Simulation summary

Crystal  Space group  System  Method  Result
Ca₃Cu₂Zn₂P₄  P3̄m1, trigonal  [0001] axis strained by -4.5%, remaining dimensions unchanged  r2SCAN meta-GGA  energy relative to the unstrained cell 14.83 meV/atom; uniaxial stress, positive in tension -5.838 GPa
Hg₃SSe₂  P3m1, trigonal  [112̄0] axis strained by -2.4%, remaining dimensions unchanged  Stillinger-Weber (force field)  energy relative to the unstrained cell 4.281 meV/atom; uniaxial stress, positive in tension -2.135 GPa
ScAlN2  I41/amd  -0.75% biaxial strain in the (001) plane  PET-OMAD-S (machine-learned potential)  energy relative to the unstrained cell 1.412 meV/atom; mean in-plane stress, positive in tension -3.096 GPa
BaAu₂SiTe₃Se  P1, triclinic  -0.8% strain applied along the [100] axis  r2SCAN meta-GGA  energy relative to the unstrained cell 0.152 meV/atom; uniaxial stress, positive in tension -0.186 GPa
ZnAlBO₄  I4̄, tetragonal  ε_biax = -0.8% in the (001) plane  GGA-PBEsol  energy relative to the unstrained cell 0.731 meV/atom; mean in-plane stress, positive in tension -1.444 GPa
zinc-blende cadmium sulfide  -  ε_biax = +2% in the (111) plane  WC  energy relative to the unstrained cell 5.998 meV/atom; mean in-plane stress, positive in tension 1.941 GPa
hexagonal InGaO₃  -  [112̄0] axis strained by -2.25%, remaining dimensions unchanged  r2SCAN meta-GGA  energy relative to the unstrained cell 5.640 meV/atom; uniaxial stress, positive in tension -7.120 GPa
SiO₂ (silica)  P2₁/c, monoclinic  ε_biax = +1.5% in the (100) plane  MACE-MPA-0 (machine-learned potential)  energy relative to the unstrained cell 1.412 meV/atom; mean in-plane stress, positive in tension 0.953 GPa
2H-tungsten ditelluride  -  +0.8% strain applied along the [0001] axis  vdW-DF-cx  energy relative to the unstrained cell 0.475 meV/atom; uniaxial stress, positive in tension 0.570 GPa
rhombohedral barium titanate  -  ε_biax = +1.6% in the (112̄0) plane  GGA-PBEsol  energy relative to the unstrained cell 5.178 meV/atom; mean in-plane stress, positive in tension 3.903 GPa
InGaAl₂P₄  Cm, monoclinic  ε_biax = -4.5% in the (001) plane  GGA-PBEsol  energy relative to the unstrained cell 40.53 meV/atom; mean in-plane stress, positive in tension -6.920 GPa
PtS (platinum(II) sulfide)  P4₂/mmc, tetragonal  [100] axis strained by -1.5%, remaining dimensions unchanged  GFN1-xTB (tight binding)  energy relative to the unstrained cell 1.921 meV/atom; uniaxial stress, positive in tension -2.230 GPa